- Zr5Ti [C2/m]: DFT-HSE06 (remark: without LO-TO splitting) highest Γ-point phonon frequency 198 cm-1
- Al2In3AsSb4 [R3m], under biaxial strain of -1.5% in the (0001) plane: SevenNet-l3i5 (machine-learned potential) (remark: without LO-TO splitting) highest Γ-point phonon frequency 324 cm-1
- Rh2TiTa3 [P4mm]: DFT-PBEsol (remark: without LO-TO splitting) highest Γ-point phonon frequency 263 cm-1
- SnK2Br4 [C2/m]: DFT-r2SCAN (remark: without LO-TO splitting) highest Γ-point phonon frequency 137 cm-1